First-principles data

r²SCAN+rVV10 predicts that a thin (110)-oriented layer of barium telluride BaTe (about 10 Å thick, with Pb for the outermost Ba) has an electron affinity of 4.52 eV.

PBE+D3(BJ) gives a (0001) slab of beta-Sn3N4 (P6_3/m) (3.5 Å film) an electron affinity of 4.73 eV.